Computed values

Lu2Sc3GaN6 in Pm by PBEsol -> formation energy from the elements -1.67 eV per atom
RbKPb2Bi2 in P3m1, #156 by HSE06 -> formation energy from the elements -0.30 eV per atom
Ga3Al2PSb4 in R3m, #160 by PBEsol -> formation energy from the elements -0.12 eV per atom
Zr3HfSe2Te6 in P2/m, #10 by rev-vdW-DF2 -> formation energy from the elements -0.99 eV per atom
Co5Al in P4/mmm, #123 by PET-OMat-S (machine-learned potential) -> formation energy from the elements -0.11 eV per atom
Ga5BP4Sb2 in P3m1, #156 by PET-OMAD-S (machine-learned potential) -> formation energy from the elements -0.06 eV per atom
Fe6GaIn in P4/mmm by AM05 -> formation energy from the elements 0.01 eV per atom
C42H24N16Se2 in P-1, #2 by rVV10 -> formation energy from the elements 0.09 eV per atom
Mo2TiN in P6_3/mmc, #194 by r²SCAN (remark: doubtful: it includes the strain energy of another functional's geometry) -> formation energy from the elements -0.16 eV per atom
La2NiTiO6 in R-3, #148 by r²SCAN (remark: not the ground state) -> formation energy from the elements -3.20 eV per atom
Mn5Co in P-62m, #189 by RPA@r2SCAN -> formation energy from the elements 0.01 eV per atom
BaCa2Pb in Cmcm, #63 by HSE06 -> formation energy from the elements -0.48 eV per atom